a-Nb2O5, one H2O molecule, bottleneck geometry for a single cell: centre to nearest atom of the empty glass 1.68 Å, shortest guest–glass separation H···O 1.69 Å by rev-vdW-DF2 on r2SCAN+rVV10 geometries (remark: not checked against measurements; a learned potential made the glass; bonds of the glass change; for the intact gas, which may also react with the glass; what the saddle joins is unconfirmed; the barrier is only a lower bound for its path; one of the path's saddles is unconfirmed, so the barrier may be too low; a lower path may be missing; counted from a lower form of the glass) => diffusion barrier (highest point on the lowest-barrier path through the glass, relative to the lowest-energy site) 1.74 eV
amorphous SiBCN (hydrogen content 8 at.%, cell composition Si28B24N54C8H10), one NO molecule, at one cell's bottleneck, in a ring of 8 Si, 3 B and 11 N atoms, centred 1.95 Å from the nearest atom of the undisturbed glass, closest contact O to H 2.00 Å by r2SCAN on r2SCAN+rVV10 geometries (remark: not checked against measurements; the glass is a bond-switching model; the search can miss sites where the gas takes an electron or reacts; for the intact gas, which may also react with the glass; counted from a lower form of the glass) => diffusion barrier (highest point on the lowest-barrier path through the glass, relative to the lowest-energy site) 1.17 eV
a-La2Si2O7, one H2O molecule by PBE0-D3(BJ) on r2SCAN+rVV10 geometries (remark: not checked against measurements; a learned potential made the glass; for the intact gas, which may also react with the glass; in some cells what the saddle joins is unconfirmed, or the barrier is only a lower bound for its path, or a lower path may be missing, or counted from a lower form of the glass, or a lower site may be missing, or the energy may include a settling of the glass) => 5-cell median of the bottleneck energy on the easiest diffusion path through the glass, relative to the most stable site 1.92 eV
amorphous HfAl2O5, one N2 molecule, at one cell's bottleneck, in a ring of 4 Al, 1 Hf and 5 O atoms, centred 1.92 Å from the nearest atom of the undisturbed glass, closest contact N to Hf 2.29 Å by r2SCAN on r2SCAN+rVV10 geometries (remark: not checked against measurements; a learned potential made the glass; for the intact gas, which may also react with the glass; counted from a lower form of the glass) => diffusion barrier (highest point on the lowest-barrier path through the glass, relative to the lowest-energy site) 2.42 eV